Computed values

crystal & space group & case & theory & result & measured \\
\hline
Na2LiIrCl6 & R3 & neutral Ir vacancy, 40-atom cell & HSE06 & calculated widest band gap in the vicinity of the Fermi level 2.224 eV; total magnetic moment per cell 3 μB; max. atomic spin moment m_s 0.517 μB & - \\
hexagonal La₃CuGeS₇ & P6₃, No. 173 & - & HSEsol & calculated widest band gap in the vicinity of the Fermi level 2.583 eV; calculated ε(lowest unoccupied) − ε(highest occupied) 2.583 eV & band gap 2.57 eV (hexagonal, approximate) \\
orthorhombic ordered Ga₀.₄Al₀.₆As₀.₈Sb₀.₂ & Imm2, No. 44 & - & DD-RSH-CAM & calculated widest band gap in the vicinity of the Fermi level 1.545 eV; calculated ε(lowest unoccupied) − ε(highest occupied) 1.545 eV & - \\
Cs3MoO3F3 & R3 & - & HISS & calculated widest band gap in the vicinity of the Fermi level 6.575 eV; calculated ε(lowest unoccupied) − ε(highest occupied) 6.575 eV & - \\
tetragonal Ca₄BiTe₂Br & I4/mmm, No. 139 & - & AM05 & calculated widest band gap in the vicinity of the Fermi level 1.092 eV; calculated ε(lowest unoccupied) − ε(highest occupied) 1.092 eV & - \\
monoclinic In₄Al₃P₄As₃ & Cm, No. 8 & Si_As (site 2 of 3), 1 out of 9 & PBEsol & calculated widest band gap in the vicinity of the Fermi level 0.489 eV; calculated ε(lowest unoccupied) − ε(highest occupied) 0.000 eV & - \\
rhombohedral KYIn₂I₆ & R3, No. 146 & Vac_In⁰ (site 2 of 2), supercell of 30 atoms & HSE06 & calculated widest band gap in the vicinity of the Fermi level 2.244 eV; calculated ε(lowest unoccupied) − ε(highest occupied) 0.656 eV; total magnetic moment per cell 1 μB; max. atomic spin moment m_s 0.360 μB & - \\
tetragonal Al₆As₅Sb & P4̄m2, No. 115 & Te_As (site 3 of 3), 1 out of 20 & r2SCAN & calculated widest band gap in the vicinity of the Fermi level 1.262 eV; calculated ε(lowest unoccupied) − ε(highest occupied) 0.000 eV & - \\